Hf-Ta compound HfTa (space group R-3m, no. 166), on the lattice of TiTa / PBEsol / mean nearest-neighbour (NN) spacing: 2.908 Å / avg. NN distance at the Hf site (12 neighbors): 2.912 Å